Crystal & Method & Remark & Result \\
\hline
Ga for Si in the film (site 3, with 6 Ti, 1 Ge and 1 Si as neighbours) at a contact of amorphous Ti0.50(Si,Ge)0.50 on Si0.5Ge0.5, sample 9 & PET-MAD (a learned potential, unrelaxed) & - & segregation energy from the bulk 0.11 eV \\
second configuration of the Σ3(111) grain boundary in copper with interstitial carbon at site 1 (6-fold cell) & LDA (Quantum ESPRESSO, on a learned potential's structure) & - & segregation energy per defect -0.265 eV; boundary energy -0.0379 J/m² \\
C-doped a-Ni$_{0.50}$Ge$_{0.50}$/Ge contact sample 1 (dopant on Ge site 4, layer 1, coordination: 1 Ni + 3 Ge) & PET-MAD (a learned potential, unrelaxed) & - & segregation energy from the bulk 0.64 eV \\
B migration along O–Si³⁺–O in amorphous SiO$_2$ containing an oxygen vacancy (site 60, Si–O–Si angles 127° and 119°) & r²SCAN (VASP, on a learned potential's structure) & - & energy change in the hop -0.471 eV; migration barrier 1.33 eV \\
Si hopping along O-Si⁴⁺-O at a Si(001)/SiO2 interface, model A (around 3: Si-O-Si 124° and 162°) & PET-MAD (a learned potential) & - & formation energy relative to the atom in crystalline Si 4.13 eV; energy change in the hop 0.062 eV \\
As for Si in plane 1 (site 4, with 3 Ti and 3 Si as neighbours) at a contact of amorphous Ti0.50Si0.50 on Si, wide sample 1 & PET-MAD (a learned potential, unrelaxed) & - & segregation energy from the bulk -0.0403 eV \\
oxygen on a monolayer of Pt on Pt on Re(0001) & the mean of r²SCAN and BEEF-vdW & - & O adsorption energy at 1/4 ML -0.716 eV; O adsorption energy from 1/4 to 1/2 ML -0.161 eV; change in work function at 1/4 ML 0.02 eV; upright O vibration at 1/4 ML 472 cm⁻¹; energy of swapping the top two layers under oxygen 0.00 eV/atom \\
O hopping along Si⁰-Si²⁺-O at a Si(001)/SiO2 interface, model B (entry 31: Si-Si 2.34 Å, Si-O-Si 143°) at +2.0% strain with charge -1 & HSE06 & - & energy change in the hop 5.07 eV; migration barrier 5.45 eV \\
a (11-23) grain boundary in Ru, second form, with O in hole 2 & LDA (SIESTA, on a learned potential's structure, single-ζ) & - & specific resistance 0.7876 fΩ m² \\
silicon contacted by amorphous Ni$_{0.50}$Si$_{0.50}$ (sample 4) with As in place of Si at site 3 of plane 2 (4 neighboring Si atoms) & r²SCAN (VASP, relaxed) & - & segregation energy from the bulk -0.877 eV; shift of the electron barrier -0.449 eV; volume added by the dopant 2.65 Å³ \\
O/Pt(111) system after a total O$_2$ exposure of 1000 L at T = 350 K & kinetic Monte Carlo on the mean of r²SCAN and BEEF-vdW & a saddle wasn't confirmed & oxygen coverage 0.088 ML \\
silicon contacted by amorphous Ti$_{0.50}$Si$_{0.50}$ (sample 7) with Ga in place of Si at site 1 of plane 5 (4 neighboring Si atoms) & r²SCAN (VASP, relaxed) & - & segregation energy from the bulk -0.351 eV; shift of the electron barrier 0.864 eV; volume added by the dopant 0.769 Å³ \\
(11$\bar{2}$4) GB in ruthenium decorated with S in void 1, in a supercell 2 times the size of the base cell & LDA (SIESTA, on a learned potential's structure, single-ζ) & - & specific resistance 0.6332 fΩ m² \\
Si-site P at the junction of amorphous Ti$_{0.50}$(Si,Ge)0.50 with Si$_{0.5}$Ge$_{0.5}$ (sample no. 4, layer 3, site no. 1, local environment: 3 Ge, 1 Si) & a tunnelling model on r²SCAN (VASP, relaxed) & - & log10 of the contact resistivity in Ω cm² -9.30 \\
sample 3 of the Si/amorphous Mo$_{0.33}$Si$_{0.67}$ junction with Si replaced by Sb at site 1 of the film (neighbour shell of 2 Mo and 2 Si) & r²SCAN & - & volume added by the dopant 4.59 Å³; energy left once the dopant is taken out 0.0022 eV; volume change left once the dopant is taken out, in size 0.047 Å³ \\
oxygen adsorbed on Re(0001) & r²SCAN (VASP, four layers) & - & O adsorption energy at 1/4 ML -3.72 eV; O adsorption energy from 1/4 to 1/2 ML -3.58 eV; O adsorption energy from 1/2 to 1 ML -3.14 eV; change in work function at 1/4 ML 0.11 eV; upright O vibration at 1/4 ML 552 cm⁻¹ \\
free H$_2$FSi-OH & CCSD(T) at the basis limit & - & Si-O bond energy 5.777 eV; reaction energy with an F atom -1.173 eV; reaction energy with a CF radical -2.199 eV \\
O$_2$ on the bare Au(111) surface strained by +4% & BEEF-vdW (Quantum ESPRESSO) & - & O2 dissociation barrier 0.94 eV; O2 dissociative adsorption energy -0.608 eV; work function before O2 arrives 5.43 eV \\
second configuration of the Cu Σ17(410) GB & PET-MAD (a learned potential) & - & boundary energy 1.22 J/m²; excess volume 0.255 Å \\
sample 7 of the Si/amorphous Ti$_{0.50}$Si$_{0.50}$ junction with Si replaced by C at site 11 of the film (neighbour shell of 7 Ti and 2 Si) & a tunnelling model on HSE06 (our DFT code, unrelaxed) & - & log10 of the contact resistivity in Ω cm² -9.08 \\
C-doped Mo Σ7(123) grain boundary (interstitial site 1) & PET-MAD (a learned potential, grain ang: 18, relaxed ang: 13) & - & segregation energy per defect -1.54 eV; boundary energy 0.424 J/m²; excess volume 0.238 Å \\
Cu Σ17(410) GB with interstitial S at site 1 & PET-MAD (a learned potential, grain ang: 18, relaxed ang: 12) & - & segregation energy per defect -0.578 eV; boundary energy 0.61 J/m²; excess volume 0.807 Å \\
ClH$_2$Si–AsH$_2$ bond insertion by AlH & r²SCAN (PySCF) & - & binding energy of the complex 27.52 kJ/mol; insertion barrier 3.84 kJ/mol; reaction energy -161.06 kJ/mol \\
Si-site As at the junction of amorphous Ti$_{0.33}$(Si,Ge)0.67 with Si$_{0.5}$Ge$_{0.5}$ (sample no. 2, layer 1, site no. 1, local environment: 2 Ge, 2 Si) & a tunnelling model on HSE06+SOC & - & log10 of the contact resistivity in Ω cm² -8.85 \\
oxygen on a monolayer of Ru on Ir(111) & HSE06 (our DFT code) & - & O adsorption energy at 1/4 ML -2.93 eV; O adsorption energy from 1/4 to 1/2 ML -1.95 eV; O adsorption energy from 1/2 to 1 ML -1.63 eV; change in work function at 1/4 ML 0.33 eV \\
a-Ti$_{0.50}$(Si,Ge)0.50/Si$_{0.5}$Ge$_{0.5}$ contact sample #16 with Si-site S (plane 1, site #2, neighbors 2 × Ti, 2 × Ge, 1 × Si) & PET-MAD (a learned potential, unrelaxed) & - & segregation energy from the bulk -1.50 eV \\
Be hopping along Si³⁺-O-Si³⁺ at a Si(111)/SiO2 interface, model E (across 1: Si-O-Si 114°) at -1.5% strain & r²SCAN (CP2K, relaxed) & - & formation energy relative to the atom in crystalline Si -0.26 eV; migration barrier 1.07 eV \\
-4.9%-strained aluminum (111) surface with adsorbed O atoms & the mean of r²SCAN and BEEF-vdW & - & O adsorption energy at 1/4 ML -4.35 eV; O adsorption energy from 1/4 to 1/2 ML -4.32 eV; O adsorption energy from 1/2 to 1 ML -4.57 eV; change in work function at 1/4 ML 0.09 eV; upright O vibration at 1/4 ML 430 cm⁻¹; energy of swapping the top two layers under oxygen 0.00 eV/atom \\
silicon contacted by amorphous Ti$_{0.50}$Si$_{0.50}$ (sample 11) with Sb in place of Si at site 1 of plane 4 (4 neighboring Si atoms) & a tunnelling model on HSE06+SOC & - & log10 of the contact resistivity in Ω cm² -9.42 \\
a-Ti$_{0.62}$(Si,Ge)0.38/Si$_{0.5}$Ge$_{0.5}$ contact sample #3 with Si-site C (plane 1, site #1, neighbors 3 × Ti, 2 × Ge, 1 × Si) & PET-MAD (a learned potential, unrelaxed) & - & segregation energy from the bulk 0.0851 eV \\
a Σ13(320) grain boundary in Mo with C in hole 1 and O in hole 2 & PET-MAD (a learned potential) & - & segregation energy per defect -2.02 eV; boundary energy -0.124 J/m²; excess volume 0.336 Å \\
sample 9 of the Si/amorphous Ti$_{0.50}$Si$_{0.50}$ junction with Si replaced by B at site 5 of the film (neighbour shell of 7 Ti and 1 Si) & a tunnelling model on r²SCAN (VASP, relaxed) & - & log10 of the contact resistivity in Ω cm² -8.49 \\